Within r²SCAN, HfO2:(Sc,V) in the polar Pca2₁ phase, on 9.38% and 9.38% of cation sites respectively (fully relaxed (zero stress), one Hf26Sc3V3O64 SQS realization, single ferroelectric domain, Voigt axes 1 ∥ long lattice vector and 3 ∥ P counted from fluorite) (remark: not checked against measurements) is found to have an e31 piezoelectric coefficient of -1.69 C/m², an e32 piezoelectric coefficient of -0.91 C/m², an e15 piezoelectric coefficient of -0.43 C/m² and an e24 piezoelectric coefficient of 0.40 C/m².
An O atom (bonded to 4 Zn; 2.49 Å from the defect) at an O vacancy with one H 2.5 Å away (charge -1; as H on metal; the missing O was bonded to 1 Ga and 2 Zn; the metals nearest to the vacant site are Zn at 1.3 Å, Ga at 1.7 Å, Ga at 2.8 Å, Zn at 2.9 Å and Zn at 3.4 Å) in amorphous oxide with a metal composition of In:Ga:Zn = 1:3:6 was studied in r²SCAN (remark: such values missed their lab check; a learned potential made the glass; metals trap two of the electrons, and in HSE06 such forms are almost never as stable as charge +1), where its C_Q(¹⁷O) equals 2.21 MHz and its EFG asymmetry parameter η equals 0.64.
Au on a lattice site (AuGe) in diamond-cubic Ge [#227] (at the measured lattice, charge +1, atom: Ge with 1 Au at 2.41 Å and 3 Ge at 2.44 Å, 2.4 Å from the defect) was studied in r²SCAN (remark: the ground state's spin is unsure), where its ground-state q_Bader(Ge) equals 0.08 e and its change in Ge Bader charge relative to the perfect crystal equals 0.08 e.
An O atom (bonded to 2 In and 2 Ga at 1.85 to 2.50 Å) in amorphous In-Ga mixed oxide with a molar In-to-Ga ratio of 1:1 (pristine structure from quench run 5) was studied in LAK on r²SCAN geometries (remark: such values missed their lab check; a learned potential made the glass), where its C_Q(¹⁷O) equals 3.39 MHz.
Within r²SCAN+rVV10, the Pd/o-Hf0.5Zr0.5O2/Pd stack in short circuit ((001)-oriented Pca2_1 film, (111)-oriented metal) (thickness = 8 cation planes, ordered alloy configuration, misfit strain applied to the fcc Pd electrodes, abrupt interfaces and a single domain assumed, polarization w.r.t. nonpolar cubic fluorite) (remark: the same calculation in HSE06 missed its lab check; the electrode is strained by up to 5.4%) is found to have an electron barrier height for polarization directed away from the interface of 2.35 eV, a φ_Bn at the interface where P points from the film into the electrode of 3.01 eV, a hole barrier height for polarization directed away from the interface of 2.26 eV and a p-type Schottky barrier with polarisation pointing towards the interface of 1.60 eV.
Interstitial P (P(i)) in zinc-blende GaP [#216] (M_tot = 0 μ_B at q = +1, M_tot = 1 μ_B at q = 0, metastable state at q = 0) was studied in HISS (remark: this method missed its lab check), where its (1+/0) defect level above the top of the valence band equals 1.90 eV and its (1+/0) defect level below the bottom of the conduction band equals 0.65 eV.
Within HSE06 on r²SCAN geometries, vacancy-assisted W migration in MoP [#187] (Mo-site substitutional–vacancy pair, vacancy also on the Mo site) (remark: not checked against measurements; a structure wasn't relaxed in its final electronic state; a hybrid on so coarse a k-mesh is unreliable in a metal; activation energies built on it missed their lab check) is found to have a migration barrier within the (001) plane of 4.55 eV and a highest saddle-point energy for solute jumps, relative to the most stable solute–vacancy pair of 4.55 eV.
Within RPBE//r²SCAN+rVV10, the reaction O-InEt2* + H2O → O-InEt(OH)* + C2H6 (co-reactant's ligand exchange; following O-H* + InEt3 → O-InEt2* + C2H6; the grafted In is bonded to one O and two OH of the surface) on hydroxyl-covered β-Ga2O3(010) surface bearing 5.8 terminal and 5.8 bridging OH groups nm⁻² (periodic surface cell, 1.37 nm²) (remark: r2SCAN+rVV10 missed its lab check on barriers; a higher saddle may lie on the way; a lower path may exist; the saddle covers only a later part of the step; the saddle covers only part of the step) is found to have a barrier for the back reaction of the adsorbed products of 1.77 eV.
Within PBEsol on HSE06 geometries, S on the N site (SN) in 2H-AlN (charge 0, spin 1/2, about Cs symmetry, nucleus: Al with 4 N at 1.90 to 1.93 Å, 2.66 Å from the atom with the most spin, mean of 2 alike) is found to have an e²qQ/h of ²⁷Al of 1.82 MHz and an integrated spin magnetization in the atom's Voronoi volume of 0.094 electrons.
Within PBEsol on rescaled r²SCAN geometries, a free-standing 0.73 nm thick (100) film of PtAl [P213] (6 atomic layers, both faces Al/Pt-terminated and cut 0.92 Å above the next Al/Pt layer, with 4.2 N atoms/nm² adsorbed in an ordered layer on the top face, 300 K, current along the less conductive in-plane <100> axis) (remark: not checked against measurements) is found to have a ballistic-limit G/W (chemical potential shift Δμ = -0.2 eV) of 2.73 G₀/nm, a ballistic-limit G/W (chemical potential shift Δμ = -0.1 eV) of 2.50 G₀/nm, a ballistic-limit G/W (chemical potential shift Δμ = +0.1 eV) of 3.34 G₀/nm and a ballistic-limit G/W (chemical potential shift Δμ = +0.2 eV) of 2.86 G₀/nm.
Within ωB97M-V/SMD//B3LYP-D4 with no outer waters, the dication [Ce(H3SiO4)(OH)(H2O)6]²⁺ in water (square antiprismatic, singlet, ligand bound by 1 O, protonated at O ×3; ligand, in any protonation state: silicate) is found to have an E(HOMO) of -11.377 eV, an E_LUMO (possibly a diffuse state) of -1.761 eV, a continuum solvation energy of -976.1 kJ mol⁻¹ and a μ about the COM of 19.62 D.
Dissolved Ru in RhAl [Pm-3m] (rich limits set by the pure elements or spontaneous vacancies, ignoring other compounds) was studied in RPBE on r²SCAN geometries (remark: the same calculation in r2SCAN missed its lab check), where its equilibrium activation energy Q for diffusion via Rh vacancies in the Rh-rich limit, measured from its lowest-energy site equals 5.33 eV and its Al-rich equilibrium activation enthalpy of diffusion via V_Rh, with its most stable site as the zero of energy equals 3.75 eV.
An O atom (bonded to 2 In and 2 Zn; 3.96 Å from the defect) at an O vacancy holding one H (charge +1; as H on metal; the missing O was bonded to 1 In and 3 Zn; nearest metals Zn at 2.1 Å, Zn at 2.2 Å, Zn at 2.4 Å, In at 2.4 Å and Zn at 3.1 Å) in amorphous In-Zn mixed oxide with a molar In-to-Zn ratio of 1:5 was studied in LAK on r²SCAN geometries (remark: such values missed their lab check; a learned potential made the glass), where its C_Q(¹⁷O) equals 2.97 MHz.
Within r²SCAN ΔSCF on r²SCAN+rVV10 geometries, a C atom (bonded to 3 C, and to Ru of the surface) of intact adsorbed Pt(MeCp)Me3 on clean RuAl(110) surface (surface coverage 1.00 nm⁻²) (remark: not checked against measurements; partly dissociated, with a bond stretched by over 18%; at best metastable, as a reacted form is lower) is found to have a core-level C 1s binding-energy shift (relative to C bonded to 3 C and Pt in gaseous Pt(MeCp)Me3, after adding the adsorbate-free surface's work function) of -1.81 eV and an initial-state part of the C 1s shift (relative to C bonded to 3 C and Pt in gaseous Pt(MeCp)Me3, after adding the adsorbate-free surface's work function) of 0.61 eV.
Within r²SCAN-D4/SMD//B3LYP-D4, the HO2⁻-mediated cleavage of the Si-N bond of the silicon nitride cluster model Si(NH2)(OH)2-NH2 in water, the O-O bond of HO2⁻ staying intact (associative pathway, 3 additional explicit waters, etchant concentration 1 mol/L) (remark: this method missed its lab check; ωB97M-V's Si-N barriers are far below those from measured etch rates) is found to have a Gibbs free energy barrier at 25 °C (largest rise from the reactants or any preceding minimum) of 26.4 kJ mol⁻¹ and a per-bond log10 TST rate (rate in s⁻¹) for 1 M etchant at T = 25 °C of 8.2.
Within r²SCAN on HSE06 geometries, an Y–O defect pair (Y(La)–O(i)) in A-type La2O3 (charge -1, spin 1/2, about Cs symmetry, nucleus: O with 4 La at 2.28 to 2.44 Å and 1 O at 2.51 Å, 2.51 Å from the atom with the most spin) (remark: this charge is never the stable one) is found to have an electric quadrupole interaction constant eQV_zz/h of O-17 of 0.99 MHz and an integrated spin magnetization in the atom's Voronoi volume of 0.028 electrons.
An In atom (bonded to 5 O; 3.51 Å from the defect) at an O vacancy holding one H (charge -1; as H on metal; the missing O was bonded to 2 In and 2 Zn; nearest metals Zn at 1.7 Å, In at 2.2 Å, Zn at 2.3 Å, In at 2.6 Å and Zn at 3.7 Å) in amorphous oxide with a metal composition of In:Ga:Zn = 3:1:1 was studied in r²SCAN (remark: not checked against measurements; a learned potential made the glass; it may ionize in a larger cell; metals trap two of the electrons, and in HSE06 such forms are almost never as stable as charge +1; without the cell's charged background, about 0.2 eV higher per unit of positive charge; with the core hole its sign may differ), where its initial-state indium 1s core-electron binding energy minus its mean value in the film without defects equals 0.02 eV and its initial-state In 1s core-level shift (CLS) from the same atom's binding energy in the pristine structure equals -0.29 eV.
Within HSE06-D3(BJ)//r²SCAN+rVV10 with a ωB97M-V cluster correction, the etch step (*O)2SiF2 + CHF3(g) → (*O)SiF3 + *OCHF2 (CHF3 breaking the Si-O back bond; once the site has reacted with 1 HF) on amorphous SiO2 with a surface F coverage of 4.1 nm⁻² (at the Si atom initially bonded to two F (1.56, 1.57 Å) and two O (1.60, 1.60 Å), 1.60 Å bond cleaved, 1.45 nm² surface cell) (remark: not checked against measurements; one patch of a glass that a learned potential made; one site of one small amorphous model; the surface is metastable, as it has a lower form) is found to have an initial-state adsorption energy E_ad (negative for binding) of -0.29 eV and a ΔE_rxn from isolated reactants to product of -0.33 eV.
Within PBEsol on HSE06 geometries, a Ca–Ti defect pair (CaHf–TiHf) in monoclinic HfO2 (charge -1, spin 1/2, about C1 symmetry, nucleus: Ca with 7 O at 2.19 to 2.53 Å, part of the defect, 4.51 Å from the atom with the most spin) (remark: this charge is never the stable one) is found to have a quadrupole coupling constant e²qQ/h of ⁴³Ca of -4.84 MHz and an integrated spin magnetization in the atom's Voronoi volume of 0.007 electrons.
the reaction ZrI* → Zr* + I* on Al-terminated D023-ZrAl3(110) was studied in harmonic transition-state theory on rev-vdW-DF2 (remark: this method missed its lab check on barriers), where its log₁₀ of the forward rate constant k_f (s⁻¹) at 200 °C equals 2.0, its log₁₀ of the forward rate constant k_f (s⁻¹) at 300 °C equals 3.8, its log₁₀ of the forward rate constant k_f (s⁻¹) at 400 °C equals 5.1 and its log10 of the reverse rate constant in s⁻¹ at 300 °C, per site at unit coverages equals 9.3.
Within PBEsol on HSE06 geometries, Y on the Ge site (YGe) in argutite (GeO2) (charge +1, spin 1, about C2v symmetry, nucleus: O with 2 Ge at 1.82 Å and 1 Y at 2.11 Å, 2.88 Å from the atom with the most spin, mean of 2 alike) (remark: not a gapped ground state in this method) is found to have a ¹⁷O hyperfine coupling (A_xx + A_yy + A_zz)/3 of -1.08 MHz, an anisotropic ¹⁷O hyperfine coupling constant b (A∥ = a + 2b) of -1.74 MHz and an integrated spin magnetization in the atom's Voronoi volume of 0.025 electrons.
Within GGA-PBEsol, randomly distributed In_Si substitutional defects in TiSi2 [#70] (c = 2.9/100 per lattice site, or 4% relative to Si sites only) is found to have a closest In···In contact of 2.70 angstrom, a shortest In–Ti distance of 2.64 angstrom, a shortest In–Si distance of 2.59 angstrom, a closest Ti···Ti contact of 2.96 angstrom, a shortest Ti–Si distance of 2.46 angstrom and a closest Si···Si contact of 2.44 angstrom.
Within a collision-limit estimate on PBE0-D3(BJ), the gas-phase reaction MoF5(OtBu) → MoF5 + OtBu (remark: not checked against measurements) is found to have a maximum possible log10 k∞ at 400 °C, k∞ in s⁻¹ of -1.1.
A Ca–Cl defect pair (CaZr–ClO) in baddeleyite (ZrO2) (charge 0, spin 1/2, on the O site with 3 Zr at a mean 2.09 Å, about C1 symmetry, nucleus: Ca with 6 O at 2.17 to 2.44 Å and 1 Cl at 2.59 Å, part of the defect, 2.31 Å from the atom with the most spin) was studied in HSE (remark: this charge is never the stable one; the isotropic part lacks core polarization), where its ⁴³Ca Fermi-contact hyperfine constant equals 2.69 MHz and its anisotropic ⁴³Ca hyperfine constant b (A∥ = a + 2b) equals -0.37 MHz.
a bilayer of WSiGeN4 (N-Si-N-W-N-Ge-N from the bottom) in AbBcBbA BaAcAaB stacking (sites lettered from the bottom, anions in capitals) was studied in r²SCAN+rVV10 (remark: not checked against measurements), where its valence band maximum at the Γ point with respect to the top-surface vacuum level equals -5.549 eV, its layer 1 contribution to the VBM (layers counted from the bottom) equals 2 %, its layer 2 contribution to the VBM (layers counted from the bottom) equals 98 %, its CBM energy at the K point referenced to the top-surface vacuum level equals -4.319 eV, its layer 1 contribution to the CBM (layers counted from the bottom) equals 100 % and its layer 2 contribution to the CBM (layers counted from the bottom) equals 0.00 %.
oxygen-vacancy–sulfur complex near the interface of an amorphous HfO2 film on amorphous In2O3 (a-HfO2 side of interface 1, d = 1.0 Å) was studied in HISS (remark: one site in one model; a metastable level in HSE06; its depth differs with its charge; the same calculation in HSE06 missed its lab check), where its (+4/+3) charge transition level above the a-In2O3 VBM equals 2.10 eV and its (+3/+2) charge transition level above the a-In2O3 VBM equals 0.85 eV.
A P–Si defect pair (PSi–SiHf) in HfSiO4 [#141] (charge 0, spin 1/2, about C1 symmetry, nucleus: O with 1 Si at 1.59 Å and 1 Hf at 2.07 Å, 2.33 Å from the atom with the most spin) was studied in HSE, where its ¹⁷O hyperfine coupling (A_xx + A_yy + A_zz)/3 equals -21.2 MHz, its anisotropic ¹⁷O hyperfine coupling constant b (A∥ = a + 2b) equals -4.74 MHz, its electric quadrupole interaction constant eQV_zz/h of O-17 equals -2.85 MHz, its EFG asymmetry parameter η equals 0.75, its integrated spin magnetization in the atom's Voronoi volume equals 0.033 electrons and its net s-electron spin within the atom's projector augmented-wave sphere equals 0.002 electrons.
Within r²SCAN, an oxygen vacancy near the a-SiO2/β-Ga2O3(-201) interface (distance to interface 2 = 5.8 Å, in a-SiO2, Si coordination number 2) (remark: one site in one model; not converged with the cell's size; the same calculation in HSE06 missed its lab check) is found to have a charge transition level (CTL) +2/0 with the β-Ga2O3 VBM set to zero of 1.80 eV.
an O vacancy near the interface of SiO2 on the polar faces of Al0.25Ga0.75N (4.4 Å into the amorphous SiO2 from interface 1, the metal face, (0001), of Al0.25Ga0.75N against SiO2, at a site bonded to 2 Si, Fermi level at the VBM of Al0.25Ga0.75N, against O2 molecules) was studied in HSE (remark: one site in one model; includes a wider rearrangement of the stack; not converged with the cell's size; not checked against measurements), where its formation energy (q = +2) equals -0.26 eV and its formation energy (q = +1) equals 2.21 eV.
An O atom (neighbours Ga at 1.89 Å (which has 4 O), Zn at 1.97 Å (4 O), Zn at 2.06 Å (4 O), Zn at 2.08 Å (3 O); 2.61 Å from the defect) at an O vacancy holding one H (charge -1; as H on metal; the missing O was bonded to 2 Ga and 2 Zn; nearest metals Zn at 1.3 Å, Ga at 1.9 Å, Ga at 2.4 Å, Zn at 2.5 Å and Zn at 2.9 Å) in amorphous oxide with a metal composition of In:Ga:Zn = 1:1:4 was studied in HSE06 ΔSCF on r²SCAN geometries (remark: not checked against measurements; a learned potential made the glass; metals trap two of the electrons, and in HSE06 such forms are almost never as stable as charge +1; without the cell's charged background, about 0.2 eV higher per unit of positive charge), where its O 1s core-level shift (CLS) from the mean O binding energy in the pristine film equals 0.68 eV.
Within r²SCAN+rVV10, the etch step *AlF + HF(g) → *AlF-F + H (on 1 O), where F is shared with Al (HF splitting its H-F bond; once the site has reacted with 1 HF) on bare α-Al2O3(1-102) (1.22 nm² cell) is found to have a product Al-F bond length (new bond) of 1.76 angstrom.
Within RPBE on r²SCAN geometries, Ni(i) migration in MoC [#187] (remark: not checked against measurements) is found to have a migration barrier within the (001) plane of 2.44 eV, an upper-bound activation energy for migration in three dimensions of 4.29 eV and a solution energy at the highest saddle point, relative to bulk Ni of 7.44 eV.